DFT results

compound	case	functional	remark	net s spin on the atom (in its PAW sphere) [electrons]
low-density a-InGaZnO4 (ρ = 4.75 g/cm³)	H atom (neighbours Zn at 1.63 Å (which has 2 O), In at 1.97 Å (5 O); nearest O at 2.86 and 2.88 Å) at an O vacancy holding one H (charge 0; as H on metal; the missing O was bonded to 2 In and 1 Zn; nearest metals Zn at 1.7 Å, In at 2.3 Å, In at 2.4 Å, Ga at 3.2 Å and Ga at 3.7 Å)	LAK on r2SCAN geometries	a learned potential made the glass; this form is never the stable one in HSE06	0.023